{"compound": "(101)-oriented alpha-cristobalite SiO2 with 4.9 Q3 Si-OH surface sites per nm²", "system": "band of the bend of OH bonded to Si (mixed with the Si-O stretch of OH bonded to Si; one mode per cell) at the reacting site after the step O-H* + Hf(MeCp)2Me(OMe) → O-Hf(MeCp)2Me* + MeOH, 1.6 nm² surface cell", "method": "r²SCAN+rVV10", "remark": "not checked against measurements; the product may have lower forms", "per-cell infrared absorption intensity for light polarized normal to the surface [km/mol]": 82}
{"compound": "aminated monoclinic HfO2(001), with 3.8 bridging NH2 and 3.8 bridging OH per nm²", "system": "band of the antisymmetric N-H stretch of NH2 bonded to two Hf (2 modes per cell) at the reacting site before the step N-H* + MoO2Cl2 → N-MoO2Cl* + HCl, 1.1 nm² cell", "method": "GGA-PBEsol", "remark": "not checked against measurements", "per-cell infrared absorption intensity for light polarized normal to the surface [km/mol]": 3.7}
{"compound": "clean Ru(0001)", "system": "band of the in-plane vibration of H bonded to three Ru (the lower in wavenumber of 2 such; one mode per cell) at the reacting site after the step BH3 → BH2* + H*, 1.0 nm² surface cell", "method": "r²SCAN+rVV10", "remark": "not checked against measurements; the product may have lower forms", "per-cell infrared absorption intensity for light polarized normal to the surface [km/mol]": 0.0}
{"compound": "β-Si3N4(0001) covered with NH2 (6.0 nm⁻²) and NH (6.0 nm⁻²)", "system": "band of the bend of CH bonded to two C and Ru (mixed with the C-C stretch of CH bonded to two C and Ru; the 2nd highest in wavenumber of 4 such; 2 modes per cell) at the reacting site after the step N-H* + RuCp2 → N-Ru(C5H5)* + CpH, 1.5 nm² surface cell", "method": "GGA-PBEsol", "remark": "not checked against measurements; the product may have lower forms; rough, from few k-points", "infrared intensity per cell, sum of the two in-plane polarizations [km/mol]": 2.8}
{"compound": "W(110)-(2×1)-O with O in threefold hollows at half-monolayer coverage", "system": "band of the antisymmetric W-O stretch of O bonded to Si and three W (the lower in wavenumber of 2 such; one mode per cell) at the reacting site after the step SiMe3(NMe2) → SiMe3* + NMe2*, 1.1 nm² surface cell", "method": "r²SCAN+rVV10", "remark": "not checked against measurements; the product may have lower forms", "per-cell infrared absorption intensity for light polarized normal to the surface [km/mol]": 0.0}
{"compound": "clean (0001) face of α-phase Al2O3", "system": "band of the Al-N stretch of N bonded to Al and two C (mixed with the motion of the slab's own bonds; symmetric N-C stretch of CH3 bonded to N; one mode per cell) at the reacting site after the step SiMe2(NMe2)2 → SiMe2(NMe2)* + NMe2*, 1.4 nm² surface cell", "method": "r²SCAN+rVV10", "remark": "not checked against measurements; other bonds also changed, which the equation doesn't show; the product may have lower forms; less sure, as it couples to atoms that were held", "per-cell infrared absorption intensity for light polarized normal to the surface [km/mol]": 39}
{"compound": "hydroxylated w-ZnO(0001) with a bridging OH density of 5.6 nm⁻²", "system": "band of the rock of CH3 bonded to Si (the 3rd highest in wavenumber of 3 such; one mode per cell) at the reacting site after the step O-H* + SiMe3(NMe2) → O-SiMe3* + HNMe2, 1.1 nm² surface cell", "method": "rev-vdW-DF2", "remark": "not checked against measurements; the slab has an unscreened polarization field; the product may have lower forms", "per-cell infrared absorption intensity for light polarized normal to the surface [km/mol]": 0.0}
{"compound": "clean Mo(110)", "system": "band of the antisymmetric Mo-B stretch of B bonded to four Mo (mixed with the antisymmetric stretch of H bonded to B and Mo; one mode per cell) at the reacting site after the step BH3 → BH2* + H*, 1.1 nm² surface cell", "method": "GGA-PBEsol", "remark": "not checked against measurements; the product may have lower forms", "per-cell infrared absorption intensity for light polarized normal to the surface [km/mol]": 0.0}
{"compound": "otherwise H-covered Si(110)", "system": "band of the bend of SiH bonded to three Si (mixed with the bend of SiH bonded to Ge and two Si; one mode per cell) beside the reacting site before the step SiH2Cl2(g) → SiHCl2* + H* (at two bonded surface atoms (bare Ge and bare Ge)), 1.3 nm² cell", "method": "GGA-PBEsol", "remark": "not checked against measurements; rough, from few k-points", "infrared intensity per cell, sum of the two in-plane polarizations [km/mol]": 210}
{"compound": "amorphous InGaZnO4 with 6.9 OH/nm²", "system": "band of the bend of OH bonded to Ga (the higher in wavenumber of 2 such; one mode per cell) at the reacting site after the step O-H* + O-AlMe2* → (O)2AlMe* + CH4 (earlier: AlMe3 monomer binds at O-H and loses Me as CH4), 1.2 nm² surface cell", "method": "GGA-PBEsol", "remark": "not checked against measurements; one small patch, and a learned potential made the glass; another conformer than in r2SCAN+rVV10; the product may have lower forms", "per-cell infrared absorption intensity for light polarized normal to the surface [km/mol]": 21}
{"compound": "clean Co(0001)", "system": "band of the symmetric Co-Cl stretch of Cl bonded to three Co (mixed with the motion of the slab's own bonds; one mode per cell) at the reacting site after the step MoOCl4 → MoOCl3* + Cl*, 0.8 nm² surface cell", "method": "rev-vdW-DF2", "remark": "not checked against measurements; the product may have lower forms", "per-cell infrared absorption intensity for light polarized normal to the surface [km/mol]": 2.7}
{"compound": "clean Ir(111)", "system": "band of the twist of CH2 bonded to C and Ir (mixed with the bend of CH bonded to two C, Ir and Pt; one mode per cell) at the reacting site after the step Pt(MeCp)Me3 → C9H15Pt* + H* (Pt(MeCp)Me3 dissociates at a C-H bond of the ring's methyl), 1.0 nm² surface cell", "method": "r²SCAN+rVV10", "remark": "not checked against measurements; the product may have lower forms", "per-cell infrared absorption intensity for light polarized normal to the surface [km/mol]": 0.0}